Calculated properties

CuSbTe2 [R-3m] by DFT-r2SCAN -> volume 25.6 Å³ per atom
rhombohedral ordered KCl0.5Br0.5 [R-3m] by vdW-DF2 -> volume 34.9 Å³ per atom
monoclinic ordered HfSe0.75S1.25 [Cm], ordered Cm structure with 50% unlike-atom pairs by PBEsol+D3(BJ) -> volume 21.3 Å³ per atom
Cd3S2Se [P2/m], -2.4% biaxial strain in the (001) plane by PET-MAD-S 1.6 (machine-learned potential) -> volume 20.5 Å³ per atom